compound; symmetry; system; method; electronic density of states near the Fermi level (within about 0.4 eV) [states/eV per atom]
AuPt3Sb8; R-3; Sn_Sb (next to 1 Au, 2 Pt and 1 Sb), 1 out of 16; vdW-DF-cx; 0.281
BaIr4Si4; I4/m; Al substituting for Si, 1 in 12; HSE03; 0.239
WV8; I4/mmm; -; PBEsol; 1.434
Ca3NiGa3; P-1; Zr substituting for Ca (next to 6 Ga and 2 Ni), 1 in 12; EV93; 0.650